Calculated properties

compound & symmetry & functional & remark & volume [Å³/atom] \\
\hline
GeSnO3 & R3m & DFT (PBEsol) & doubtful: two programs disagree under PBEsol & 14 \\